DFT results

Crystal & Symmetry & Functional & Remark & E_form [eV/atom] & measured \\
\hline
As8 Ir1 Pd3 & R-3, No. 148 & PET-MAD-S 1.6 (machine-learned potential) & - & -0.4 & - \\
Au1 Y2 Zn1 & Fm-3m, No. 225 & DFT-PBEsol & - & -0.6 & - \\
Pt4 Rh4 W1 & I4/mmm, No. 139 & MACE-MPA-0 (machine-learned potential) & - & -0.2 & - \\
Ag1 C1 N1 O1 & Cmcm, No. 63 & r2SCAN+D3(BJ) & - & 0.4 & - \\
KNa2Au3AsP & R3m & DFT-HSE06 & - & -0.5 & - \\
Hg5 Mg1 Se1 Te5 & Cm, No. 8 & DFT-HSE06 & - & -0.4 & - \\
Ca3Ni7Si2 & R-3m & DFT-HSE06 & - & -0.4 & - \\
C1 Si13 & Imm2, No. 44 & mBEEF & - & 0.1 & - \\
LaYCu2Hf4N8 & Amm2 & DFT-r2SCAN & - & -1.5 & - \\
In3P2As & Pmn21 & DFT-PBEsol & - & -0.2 & - \\
In5 S7 & C2/m, No. 12 & DFT-PBEsol & - & -0.5 & - \\
Au1 Ba1 Ge1 & P-6m2, No. 187 & DFT (LDA) & doubtful: it includes the strain energy of another functional's geometry & -0.7 & - \\
N1 Ni2 Si2 Sr1 & I4/mmm, No. 139 & DFT-HSE06 & doubtful: it includes the strain energy of another functional's geometry & -0.7 & - \\
Au1 Pd1 Pt1 Ti1 & I-4m2, No. 119 & DFT-PBEsol & - & -0.7 & - \\
orthorhombic indium monosulfide & - & WC & doubtful: it includes the strain energy of another functional's geometry & -0.5 & formation enthalpy -138.1 kJ/mol (298.15 K) \\
Li1 Nb3 O12 Sr4 & Im-3m, No. 229 & mBEEF & - & -3.1 & - \\
Ba2 O9 Pb1 Sr1 Zr2 & P-3m1, No. 164 & mBEEF & - & -3.0 & - \\
Mo4 Si3 V1 & I4/mcm, No. 140 & r2SCAN+SOC & doubtful: it includes the strain energy of another functional's geometry & -0.5 & - \\
Cd3 In1 Ir2 Sr4 & Cm, No. 8 & r2SCAN+SOC & doubtful: it includes the strain energy of another functional's geometry & -0.3 & - \\
As2 Ga3 P1 & C2, No. 5 & MACE-MPA-0 (machine-learned potential) & - & -0.4 & - \\
Cr2 Fe6 V1 & Immm, No. 71 & DFT-PBEsol & doubtful & 0.0 & - \\
Ag2 Au3 Sn1 & C2, No. 5 & PET-OMat-S (machine-learned potential) & - & -0.1 & - \\
Co1 Fe2 Mn2 & R-3m, No. 166 & MACE-MPA-0 (machine-learned potential) & - & 0.0 & - \\
Nb1 Ni8 Rh4 W3 & I4/mmm, No. 139 & DFT (LDA) & doubtful: it includes the strain energy of another functional's geometry & -0.1 & - \\